- MgZr₂As₂ in P4/mbm, tetragonal, Sc_Zr, 1 in 12: DFT-PBEsol density of states within about 0.4 eV of the Fermi level 0.537 states/eV per atom
- InAlN2 in Cm, neutral In vacancy (site 2 of 3), 32-atom cell: DFT-HSE06 calculated widest gap near the Fermi level 1.274 eV, calculated gap between filled and empty levels 1.274 eV, net spin moment of the cell 3 μB, largest spin moment on one atom 0.667 μB; vs experiment: Al0.5In0.5N (alloy, wurtzite, P63mc): optical gap = 2.56 eV (film, sputtered on sapphire, degenerate n-type 10^20-10^21 cm-3, Burstein-Moss shifted)
- Pd₅Ag₄Zn (110) in P4/mmm, tetragonal, 4.0 Å film: r²SCAN+D3(BJ)-ATM (remark: doubtful: it includes the strain energy of another functional's geometry) surface energy 1.58 J/m2
- AgRh₃Ni₅ in Fmm2, orthorhombic: DFT-r2SCAN density of states within about 0.4 eV of the Fermi level 1.010 states/eV per atom, spin polarisation near the Fermi level -54.93 %, largest spin moment on one atom 0.943 μB
- Ti₂NbGe₆, (001)-oriented film, about 14 Å thick ({0001} on the underlying hexagonal axes), with Hf for the outermost Ti: DFT-HSE06 work function 3.72 eV
- VW2GeSi5 in Fmm2, (100) surface, 4.5 Å film: DFT-r2SCAN surface energy 2.12 J/m2
- Sc2FeAl4Si2 in I4/mmm, neutral Al vacancy, 36-atom cell: DFT-r2SCAN density of states within about 0.4 eV of the Fermi level 0.423 states/eV per atom
- chalcopyrite CuInS₂ in I4̄2d, tetragonal, Fe_In, 1 in 8: SevenNet-0+D3(BJ) (machine-learned potential) substitution energy 0.49 eV
- CaCuO2 in Cmmm, neutral Cu vacancy (4-fold site), 32-atom cell, from the pure elements: DFT-PBEsol formation energy -0.13 eV
- RhCoPt₂ (112̄0) in R3̄m, rhombohedral, 4.0 Å film: DFT-PBEsol surface energy 2.51 J/m2
- Ti₄NbN₄ in I4/m, tetragonal, Va_Nb⁰, 36-atom cell, from the pure elements: r²SCAN+SOC (remark: doubtful: it includes the strain energy of another functional's geometry) formation energy 1.79 eV
- PdAg₈ in I4/mmm, tetragonal, Va_Ag⁰ (next to 10 Ag and 2 Pd), 27-atom cell: r²SCAN+rVV10 density of states within about 0.4 eV of the Fermi level 0.242 states/eV per atom
- InAsS₃ in Pnma, orthorhombic, Si_As, 1 in 8: r²SCAN+D3(BJ) (remark: doubtful) substitution energy 0.03 eV
- Sc₂S₃ in P3̄m1, trigonal, nanosheet, 2 layers: DFT (LDA) hole mass (harmonic mean over directions) 0.998 m_e
- AgCu₉ in Pmmm, orthorhombic: EAM (force field) volume 12.4 Å³/atom
- Nb₅IrRh₄ (110) in P4/mmm, tetragonal, 4.0 Å film: DFT-PBEsol surface energy 2.74 J/m2
- Sn3Ge5 in P-4m2, neutral Ge vacancy (next to 4 Ge), 32-atom cell: DFT-HSE06 density of states within about 0.4 eV of the Fermi level 0.206 states/eV per atom
- ScInGaAlAs₄ in Pm, monoclinic: DFT-r2SCAN mean distance from In to its 4 nearest neighbours 2.641 Å, mean distance from Sc to its 4 nearest neighbours 2.617 Å
- Ti₅Nb₃C₂N₆ in Pm, monoclinic, Sn_Nb (next to 1 C and 5 N), 1 in 6: HSE12s density of states within about 0.4 eV of the Fermi level 0.323 states/eV per atom
- Y2TeSe in R3m: DFT (LDA) (remark: doubtful) density of states within about 0.4 eV of the Fermi level 0.359 states/eV per atom
- Sr2Pt2AlGa3Si2 in C2: DFT (LDA) (remark: doubtful: it includes the strain energy of another functional's geometry) formation energy -0.75 eV/atom
- FeNiB₂ (010) in P2₁/m, monoclinic, 6.0 Å film: DFT-r2SCAN (remark: doubtful) work function 5.12 eV
- SrCa₂N₂ in P3̄m1, trigonal: PET-OMat-S (machine-learned potential) elastic constant C44 44.93 GPa, Poisson's ratio (Hill average) 0.302, longitudinal speed of sound in a polycrystal 5.393 km/s, transverse speed of sound in a polycrystal 2.873 km/s, elastic Debye temperature 358.3 K
- Cu2CdGeS3Se in Cm: DFT (LDA) (remark: doubtful: it includes the strain energy of another functional's geometry) formation energy -0.46 eV/atom